According to HSE06, a V_O–H complex near the interface of Al2O3 with In-terminated InAs(001) (0.4 Å into the amorphous Al2O3 from interface 1, the upper cation-terminated (001) face of InAs against Al2O3) (remark: one site in one model; includes a wider rearrangement of the stack; a lower structure may be missing; the passivant doesn't stay bonded at the defect; its depth differs with its charge; not checked against measurements) has a binding energy of H referenced to interstitial H (4.5 Å into the amorphous Al2O3), Fermi energy at the VBM of InAs, positive = bound of -1.42 eV.